[MACE-MPA-0 (machine-learned potential)] intermetallic Hf₃Co₈Cu (R3m): lowest optical phonon at the zone centre (negative if imaginary) = 63.30 cm⁻¹